Task: estimate the r2SCAN + spin-orbit coupling result for NaSrAlH6 (space group F-43m, No. 216).
Answer: spin-orbit-induced spin splitting in the valence band 0.00 meV and energy separation of the spin-split conduction bands 0.00 meV

Q: What does r2SCAN+rVV10 give for Ba2Ca3Sb4 (space group P2_1/c, No. 14)?
A: The average Ba Bader charge is 1.25 e, the average Ca Bader charge is 1.38 e and the average Sb Bader charge is -1.66 e.